La₂Ni₅Cu₅ (space group Amm2) (-3% biaxial strain in the (001) plane) was studied in DFT (PBE), where its electronic density of states near the Fermi level (within about 0.4 eV) equals 0.528 states/eV per atom, its strain energy per atom equals 16.52 meV/atom and its direction-averaged in-plane stress σ_ip (positive for tension) equals -5.897 GPa.
Within DFT (PBE), K₂BaSi₄ (space group Ima2) (+0.75% biaxial strain in the (001) plane) is found to have a unit-cell parameter a of 10.11 angstrom, a unit cell dimension b of 19.34 angstrom, a lattice parameter c of 8.916 angstrom, a ρ of 2.498 g/cm^3, an average nearest-neighbor distance ⟨d_NN⟩ of 2.810 angstrom and a distance from silicon to the closest atom in its first coordination shell of 2.407 angstrom.
Within PET-MAD-S 1.6 (machine-learned potential), ordered Cd₀.₅Mg₀.₅CS₃ (space group R3̄) (+1% biaxial strain in the (0001) plane) is found to have a strain energy per atom of 1.303 meV/atom and a direction-averaged in-plane stress σ_ip (positive for tension) of 1.085 GPa.
K₄P₃Br₃ (space group Cm) was studied in DFT (PBE), where its unit cell dimension b equals 8.172 angstrom, its lattice parameter c equals 9.435 angstrom, its ρ equals 1.914 g/cm^3, its average nearest-neighbor distance ⟨d_NN⟩ equals 2.825 angstrom and its lattice angle β of the conventional cell equals 108.8 °.
Within DFT (PBEsol), W3MoO12 (space group Pmm2) (+1.5% uniaxial strain along [001]) is found to have a maximum first-shell bond length around molybdenum of 1.891 angstrom and a mean ε_trans of -0.244 %.
ordered FeS₀.₅Se₀.₅ (space group P6̄m2) was studied in PET-OMAD-S (machine-learned potential), where its V/N equals 12.7 Å3/atom.
BAs (space group P6̄m2) was studied in rev-vdW-DF2 (remark: doubtful), where its directionally averaged hole effective mass (harmonic mean) equals 0.299 m₀.
Within HSE06+D3(BJ), Mg5Zn3S4Se4 (space group Cm) (on the lattice of Cd5Zn3S4Se4) is found to have a calculated band gap of 2.79 eV.
Within PBE+U, Li₂MnInF₇ (space group Imma) is found to have an E_f of -2.91 eV per atom.
Experiment gives TiO2 (I41/amd) a static permittivity of 31 (anatase). Within DFT (PBEsol), anatase TiO2 (space group I41/amd) (started as C2/c) is found to have a static ε_r of 48.5.
Within DFT (PBE), ordered LiTa₀.₅Nb₀.₅O₃ (space group R3̄) is found to have an elastic constant C13 of 96.40 GPa, an elastic constant C33 of 275.0 GPa, an elastic constant C44 of 109.9 GPa, a Hill-averaged Poisson ratio of 0.219, a polycrystalline longitudinal sound velocity of 6.815 km s⁻¹ and an isotropic aggregate V_S of 4.088 km s⁻¹.
MgAl₂ZrO₆ (space group P4/mmm) was studied in MACE-MPA-0 (machine-learned potential), where its E_f equals -2.78 eV per atom.